Calculated properties

Formula; Case; Theory; Remark; Initial-state Zn 1s binding-energy shift (relative to its element's mean in the defect-free film) [eV]; Initial-state Zn 1s binding-energy shift (relative to the same atom without the defect) [eV]
amorphous InGaZnO4; "Zn atom (bonded to 4 O; 2.31 Å from the defect) at interstitial H (charge -1; as a hydroxyl; nearest metals Zn at 2.3 Å, Ga at 2.3 Å, Ga at 2.5 Å, Ga at 2.6 Å and Zn at 2.9 Å)"; DFT (r2SCAN); "not checked against measurements; a learned potential made the glass; it may ionize in a larger cell; metals trap two of the electrons, and in HSE06 such forms are almost never as stable as charge +1; without the cell's charged background, about 0.2 eV higher per unit of positive charge; with the core hole its sign may differ"; 0.32; 0.57
amorphous In-Ga-Zn oxide (In:Ga:Zn = 3:1:2); "Zn atom (bonded to 4 O; 3.64 Å from the defect) at an O vacancy (charge +2; the missing O was bonded to 1 In, 1 Ga and 2 Zn; nearest metals Zn at 2.3 Å, In at 2.7 Å, Zn at 2.7 Å, Ga at 2.9 Å and Ga at 3.3 Å)"; DFT (r2SCAN); "not checked against measurements; a learned potential made the glass; without the cell's charged background, about 0.2 eV higher per unit of positive charge; with the core hole its sign may differ"; -0.36; -0.10
amorphous In-Ga-Zn oxide (In:Ga:Zn = 1:3:6); "Zn atom (bonded to 4 O; 3.05 Å from the defect) at interstitial H (charge +1; as a hydroxyl; nearest metals Zn at 2.4 Å, Zn at 2.5 Å, Zn at 2.7 Å, Ga at 2.9 Å and In at 2.9 Å)"; DFT (r2SCAN); "not checked against measurements; a learned potential made the glass; without the cell's charged background, about 0.2 eV higher per unit of positive charge; with the core hole its sign may differ"; -0.37; 0.14
amorphous In-Zn oxide (In:Zn = 1:5); "Zn atom (bonded to 5 O; to 4 O without the defect; 3.55 Å from the defect) at an O vacancy (charge 0; the missing O was bonded to 4 Zn; nearest metals Zn at 1.7 Å, Zn at 1.9 Å, Zn at 2.1 Å, Zn at 2.8 Å and Zn at 2.9 Å)"; DFT (r2SCAN); "not checked against measurements; a learned potential made the glass; it may ionize in a larger cell; with the core hole its sign may differ"; -0.18; -0.06